crystal & space group & case & lab value & method & remark & result \\
\hline
intermetallic Ba$_3$La & P$\bar{6}$m2 & - & - & PBEsol & - & calculated band-gap energy 0.0 eV \\
strontium gold bismuth oxide Sr$_2$AuBiO$_6$ & C2/m & - & - & PBEsol & without LO-TO splitting & highest-frequency Γ mode without LO–TO splitting 663 cm⁻¹ \\
Ti$_2$Pt$_2$Cu$_2$InAl & P$\bar{4}$m2 & - & - & r2SCAN+rVV10 & - & formation energy -0.7 eV atom⁻¹ \\
hafnium niobium nitride HfNbN$_2$ & P6$_3$/mmc & - & - & PET-MAD-S 1.6 (machine-learned potential) & - & elastic constant C$_{44}$ 154.9 GPa; Poisson's ratio (Hill) 0.278; v$_L$ (polycrystal) 6.170 km/s; transverse elastic wave velocity in the polycrystal 3.420 km/s; Debye temperature from elastic wave velocities 507.2 K \\
Rb2SBr6 & Fm-3m & - & - & r2SCAN & - & frequency of the lowest Γ-point optical mode (negative values denote imaginary frequencies) 27.95 cm⁻¹; mean κ$_{lat}$ (T = 300 K) 0.691 W m-1 K-1; direction-averaged lattice contribution to the thermal conductivity at 300 K with every element isotopically pure 0.743 W m-1 K-1 \\
Y$_3$AsTe$_2$ & P$\bar{3}$m1 & - & - & TM & - & formation energy -1.5 eV atom⁻¹ \\
MgZn5O6 & P-3m1 & - & - & PET-OMat-S (machine-learned potential) & - & V/N 10 Å³ per atom \\
lithium yttrium rhodium antimonide LiYRhSb & F$\bar{4}$3m & - & - & optB88-vdW & - & frequency of the lowest Γ-point optical mode (negative values denote imaginary frequencies) 125.9 cm⁻¹ \\
copper zirconium sulfide Cu$_4$ZrS$_4$ & I$\bar{4}$2m & ε$_{biax}$ = +1.6% in the (110) plane, all other strains zero & - & PBEsol & without LO-TO splitting & highest-frequency Γ mode without LO–TO splitting 419 cm⁻¹ \\
AlBN$_2$ & P$\bar{4}$m2 & +2.25% [100]/[001] shear strain & - & RS-DDH & - & calculated E$_g$^dir 4.801 eV \\
Ca$_2$Ge$_2$Te$_3$Se & Pm & - & - & PET-MAD-S 1.6 (machine-learned potential) & - & formation energy -1.0 eV atom⁻¹ \\
zinc-blende CdSe & F$\bar{4}$3m & - & band gap = 1.7 eV (sphalerite, 300 K, direct) & DD-r2SCANH & - & calculated band-gap energy 1.9 eV \\